- AlIr2Sr2Si (space group P4mm), ε_biax = -3% in the (001) plane: MACE-MPA-0 (machine-learned potential) (remark: without LO-TO splitting) highest-frequency Γ mode without LO–TO splitting 294 cm^-1
- Ag2Zn4La (space group I4/mmm): HSE06 hybrid DFT calculated energy gap 0.00 eV
- In6CdZn2Y3 (space group C2/m), uniaxial strain ∥ [010]: -1%: DFT (PBEsol) (remark: without LO-TO splitting) highest-frequency Γ mode without LO–TO splitting 192 cm^-1
- Al3PtTi2 (space group Cmmm): PBEsol+DMFT maximum long-time d-shell magnetic moment in the paramagnetic phase 0.271 μB, largest instantaneous d-shell magnetic moment 1.648 μB, m*/m_band 1.252